According to PBEsol, CaAlSiH [P3m1] (remark: doubtful: the gap is so narrow that the bands may be crossed or inverted) has a theoretical band gap of 0.1 eV.

According to PBE, Au1 Cu1 Ge2 [P-3m1] has a theoretical band gap of 0.0 eV.

At the PBE level, TiRhAl2 [P4/mmm] shows a theoretical band gap of 0.0 eV.

Experiment gives ZnTe (F-43m) a band gap of 2.28 eV (zincblende, 300 K). According to HSE06@PBE, ZnTe [F-43m] has a theoretical band gap of 2.2 eV.

When Sn (α) is measured, the band gap is 0.0 eV (300 K, direct). At the RPBE level, bct elemental tin [I4/mmm] shows a theoretical band gap of 0.0 eV.

In experiments on CaS (Fm-3m), the band gap is 4.41 eV. At the GW (G₀W₀@PBE) level, NaCl-type calcium sulphide shows a theoretical band gap of 4.1 eV.

At the r2SCAN level, Au1 Zn2 [Fm-3m] shows a theoretical band gap of 0.0 eV.

At the GW (G₀W₀@PBE) level, K1 Nb1 S2 [P63/mmc] shows a theoretical band gap of 1.3 eV.